Calculated properties

Q: What does r2SCAN+rVV10 give for NF3 adsorbed on amorphous HfO2 with 6.7 OH per nm² (coverage 0.84 per nm², intact) (remark: one small patch, and a learned potential made the glass)?
A: The shortest interfacial N-Hf bond, adsorbate N to substrate Hf is 2.74 Å and the largest F-N bond length change, adsorbed minus free molecule is -0.011 Å.

Task: estimate the r²SCAN result for Hf0.5Zr0.5O2 with the monoclinic P21/c structure, La acceptors on 6.25% of the cation sublattice, O-site vacancies (1.56%) providing charge compensation (clamped to the polar phase's (001) plane at -1% biaxial strain, in its own lowest orientation, one quasi-random Hf15Zr15La2O63 cell) (remark: not checked against measurements).
Answer: relative energy with respect to the ferroelectric Pca2_1 film -17.9 meV per formula unit

Task: estimate the LC-ωPBE-D3(BJ)/SMD//B3LYP-D4 result for the aqueous cleavage of the Si-H bond of Si(SiH3)(NH2)(OH)-H (a cluster model of silicon with nitrogen) by HF2⁻ (3 further explicit waters, etchant at 1 mol/L, associative path) (remark: this method missed its lab check).
Answer: Gibbs energy change ΔG for forming the prereaction complex from the separated reactants at 25 °C 26.0 kJ mol⁻¹, G(TS1) − G(separated reactants) for Si–F formation at 25 °C 37.8 kJ mol⁻¹, ΔG(INT1, adduct) at 25 °C relative to separated reactants -21.0 kJ mol⁻¹, ΔG_TS2 (Si-O bond forming + H transfer, T = 25 °C, relative to the free reactants) 53.7 kJ mol⁻¹, Gibbs free energy change from the separated reactants to the second intermediate, an adduct, at 25 °C 18.4 kJ mol⁻¹ and Gibbs energy of the third transition state relative to the separated reactants (Si-H breaks and H transfer, 25 °C) 48.3 kJ/mol

Task: estimate the r2SCAN-D4//PBE0-D3(BJ) result for the gas-phase reaction InMe2(NHEt) → InHMe2 + HN=CHMe (remark: not checked against measurements).
Answer: ΔrH(298 K) 109.5 kJ mol⁻¹

Q: What does r2SCAN+rVV10 give for a free-standing (100) slab of cubic (Fm-3m) ZrO2 with 2 cation layers (bare, held to its symmetry) (remark: this method missed its lab check; keeps its phase only while its symmetry is held)?
A: The deviation of the cation interplanar spacing d_1,2 from its bulk value (planes indexed from the surface, averaged over the two film surfaces) is 0.6 %.

Task: estimate the r2SCAN+rVV10 result for a single NbOCl2 sheet adopting the NbOI2 crystal structure (at -2% strain along the halogen-bridged axis with the other axis held, relaxed from a polar start) (remark: not checked against measurements).
Answer: valence band edge E_v(S) relative to the vacuum above the top surface -6.261 eV and CBM at Y vs. vacuum (top surface) -5.181 eV

Q: What does DD-PBE0 on r2SCAN geometries give for one extra Rh atom in amorphous SiC:H containing 42% H (charge -1, Fermi level at mid-gap, mean over cells' lowest sites) (remark: not checked against measurements; the glass is a bond-switching model)?
A: The E_sol (ref. free Rh atom) is -4.04 eV.

Q: What does rev-vdW-DF2 give for the reaction Rh(MeCp)(chd)* + O* → Rh(cyclo[C(CH2)CHCHCHCH])(chd)* + OH* on Rh(211) (chd: 1,3-cyclohexadiene) (remark: this method missed its lab check)?
A: The transition-state energy relative to the separately adsorbed reactants is 0.89 eV.

Q: What does r2SCAN ΔSCF on HSE06 geometries give for an O atom (bonded to 2 Si at 1.63 to 1.66 Å with an angle of 130°; 3.4 Å from the defect's centre; 0.8 Å into the amorphous SiO2 from the interface) at a Si dangling bond (backed by two Si and one Ge) (charge 0; spin moment 1 μB; 0.8 Å into the Si0.5Ge0.5 from the interface) in a stack of SiO2/strained-Si0.5Ge0.5(001) (in-plane lattice constant of Si) (remark: atoms' shifts narrowly missed their lab check; one small model of the interface; the alloy is an ordered stand-in; the mean of any spin-split line)?
A: The oxygen 1s binding energy minus its average over the interior of the amorphous SiO2 lacking the defect is -1.16 eV.

Q: What does PBE0-D3(BJ) give for the gas-phase reaction SiMe3 → SiMe2 + Me?
A: The reactant Si-C distance to the leaving group is 1.879 Å, the total Mayer-Wiberg bond order to the leaving ligand is 0.93, the relaxed force constant of the breaking bond is 273 N/m, the q_Bader(leaving ligand) in the reactant is -0.70 e and the electronic bond dissociation energy without fragment relaxation is 348 kJ mol⁻¹.

Task: estimate the ωB97X-D3(BJ) result for gaseous RhH2F⁺ (quartet, rearranged, cation of: fluorodihydridorhodium) (remark: a ground state's spin is unsure).
Answer: net atomic charge of rhodium in the Hirshfeld scheme 0.98 e, Hirshfeld charge q(H) per atom 0.09 e, net atomic charge of fluorine in the Hirshfeld scheme -0.17 e, net Hirshfeld spin population at the Rh site 2.52, spin population (Hirshfeld) of each hydrogen atom 0.03 and net Hirshfeld spin population at the F site 0.42

Task: estimate the r2SCAN on rescaled PBEsol geometries result for cleavage fracture on a (0001) plane decorated with Al_Co substitutional defects in hexagonal Co (cobalt metal) (P63/mmc) (4.78 Al per nm² or 1 per 4 primitive cells of the plane, neutral cell, cut between atomic planes 1.98 Å apart) (remark: the same calculation in PBEsol missed its lab check).
Answer: change in relaxed ideal work of fracture per Al atom (energy at the new surface minus that in the bulk, negative if embrittling) -0.60 eV and relative change in relaxed W_sep vs. the pure crystal -10.3 %

Task: estimate the r2SCAN+rVV10//rev-vdW-DF2 result for *AlF2 → *AlF + *F over Mo(111) (remark: the same calculation in rev-vdW-DF2 missed its lab check).
Answer: barrier height from the adsorbed reactant to the transition state 0.84 eV

Task: estimate the rev-vdW-DF2//r2SCAN+rVV10 result for the reaction HCOOH → CHO2* + H* on non-crystalline Al2O3 with 7.2 surface OH groups per square nanometer (1.11 nm² cell) (remark: not checked against measurements; one patch of a glass that a learned potential made; the slab has a lower form).
Answer: energy of the adsorbed products relative to the separated reactants -1.30 eV

Task: estimate the HSE06-D3(BJ)//r2SCAN+rVV10 result for the reaction O-H* + Ru(EtCp)(NC4H4) → O-Ru(EtCp)* + pyrrole (Ru(EtCp)(NC4H4) = (ethylcyclopentadienyl)(pyrrolyl)ruthenium) at a full inhibitor layer of bis(dimethylamino)dimethylsilane (bound by SiMe2(NMe2)2 + H* → SiC4H12N* + C2H7N; 2.1 per nm²) on non-crystalline SiO2 with 4.1 surface OH groups per square nanometer (1.45 nm² cell) (remark: not checked against measurements; one patch of a glass that a learned potential made; the slab has a lower form).
Answer: energy of the adsorbed products relative to the separated reactants 0.59 eV and net reaction energy with reactants and products at infinite separation 1.28 eV

Q: What does LAK + Boltzmann transport with a constant mean free path give for cubic SrRu4Sb12 (Im-3) (r2SCAN structure) (remark: not checked against measurements)?
A: The Δρ_⊥/ρ_0 (orbital, averaged over three axes, Bλ = 100 T·nm) is 3.4 %, the Δρ_⊥/ρ_0 (orbital, averaged over three axes, Bλ = 1000 T·nm) is 73 %, the longitudinal Lorentz-force magnetoresistance Δρ/ρ_0 (three-axis mean, B × mean free path = 100 T nm) is 1.4 % and the longitudinal Lorentz-force magnetoresistance Δρ/ρ_0 (three-axis mean, B × mean free path = 1000 T nm) is 18 %.